First-principles data

We ran r2SCAN+rVV10 on bcc W(110) on top of cubic CaSe(100), lattice match 2 and found that its minimum distance across the interface d_min is 2.76 Å and its interface dipole is 2.29 eV. We ran r2SCAN+rVV10 on fcc Al(110) on top of orthorhombic Bi2TeO5(100), lattice match 2 and found that its minimum distance across the interface d_min is 1.82 Å and its interface dipole is 0.695 eV. When tetragonal HfSiS(001) on top of cubic InP(110) is calculated with r2SCAN+rVV10, the minimum distance across the interface d_min is 3.28 Å and the interface dipole is 0.0402 eV. We ran r2SCAN+rVV10 on fcc Ag(100) on top of monoclinic CuNbO3(110) and found that its minimum distance across the interface d_min is 2.43 Å and its interface dipole is -0.279 eV. When orthorhombic Mo2C(101) on top of tetragonal Ba2PbO4(112) is calculated with r2SCAN+rVV10, the minimum distance across the interface d_min is 1.94 Å and the interface dipole is 0.728 eV. When CsCl-type PrHg(111) on top of monoclinic CaGa4O7(100) is calculated with r2SCAN+rVV10, the minimum distance across the interface d_min is 2.44 Å and the interface dipole is -1.24 eV. When Fd-3m LiGa(110) on C2/m Al2O3(100) is calculated with r2SCAN+rVV10, the minimum distance across the interface d_min is 1.96 Å and the interface dipole is 0.828 eV. When bcc Ta(110) on top of tetragonal BaAu2O4(112) is calculated with r2SCAN+rVV10, the minimum distance across the interface d_min is 1.82 Å and the interface dipole is -0.388 eV. We ran r2SCAN+rVV10 on fcc Ag(100) on top of tetragonal Bi2OS2(001) and found that its minimum distance across the interface d_min is 2.64 Å and its interface dipole is 0.218 eV. When hexagonal WN(0001) on top of ferroelectric orthorhombic ZrO2(210) is calculated with r2SCAN+rVV10, the minimum distance across the interface d_min is 1.97 Å and the interface dipole is 1.46 eV. We ran r2SCAN+rVV10 on Im-3m K(111) on Pmn21 Cu3PSe4(010) and found that its minimum distance across the interface d_min is 3.07 Å and its interface dipole is -2.12 eV. When fcc Cu(110) on top of c-BN(110) is calculated with r2SCAN+rVV10, the minimum distance across the interface d_min is 2.02 Å and the interface dipole is -0.349 eV. When tetragonal ZrH2(101) on top of monoclinic ScAl3N4(010) [wurtzite (11-20)] is calculated with r2SCAN+rVV10, the minimum distance across the interface d_min is 2.05 Å and the interface dipole is 0.687 eV. When fcc Al(110) on top of orthorhombic BaZnOS(011), lattice match 2 is calculated with r2SCAN+rVV10, the minimum distance across the interface d_min is 1.86 Å and the interface dipole is 1.90 eV. When hexagonal Cr2AlC(0001) on top of tetragonal TeO2(110), lattice match 2 is calculated with r2SCAN+rVV10, the minimum distance across the interface d_min is 1.78 Å and the interface dipole is 0.655 eV. When cubic YSe(100) on top of cubic SrO(100) is calculated with r2SCAN+rVV10, the minimum distance across the interface d_min is 2.14 Å and the interface dipole is 1.69 eV. When monoclinic NbAs2(20-1) on top of monoclinic Ba3As14(001) is calculated with r2SCAN+rVV10, the minimum distance across the interface d_min is 2.41 Å and the interface dipole is 0.145 eV. When tetragonal Sn(100) on top of tetragonal ZnSnAs2(110), lattice match 3 is calculated with r2SCAN+rVV10, the minimum distance across the interface d_min is 2.71 Å and the interface dipole is -0.713 eV. When hexagonal HfB2(10-11) on top of cubic CuCl(110) is calculated with r2SCAN+rVV10, the minimum distance across the interface d_min is 2.03 Å and the interface dipole is -0.110 eV. When orthorhombic Ru5Si3(010) on top of rhombohedral MgTiO3(01-12) is calculated with r2SCAN+rVV10, the minimum distance across the interface d_min is 2.06 Å and the interface dipole is 0.307 eV. When Im-3m Ta(100) on R-3c ZnCO3(10-14) is calculated with r2SCAN+rVV10, the minimum distance across the interface d_min is 2.11 Å and the interface dipole is -0.953 eV. When fcc Ag(111) on top of trigonal Nd2O2S(0001) is calculated with r2SCAN+rVV10, the minimum distance across the interface d_min is 2.43 Å and the interface dipole is 1.06 eV. We ran r2SCAN+rVV10 on P63/mmc Pr(0001) on Fm-3m CaF2(111) and found that its minimum distance across the interface d_min is 2.54 Å and its interface dipole is 1.37 eV. When tetragonal Ga2AsP(001) [zincblende (100)] on top of cubic Cu3TaS4(100), lattice match 3 is calculated with r2SCAN+rVV10, the minimum distance across the interface d_min is 2.23 Å.